First-principles data

Compound & Space group & Functional & Result \\
\hline
sibirskite (CaBO$_2$(OH)) & - & r2SCAN & mean net atomic charge of Ca from Bader analysis 1.64 e; mean net atomic charge of H from Bader analysis 0.63 e; mean net atomic charge of B from Bader analysis 2.41 e; mean net atomic charge of O from Bader analysis -1.56 e \\
K4CdF6 & R-3c & HSE06 & calculated bandgap 6.8 eV \\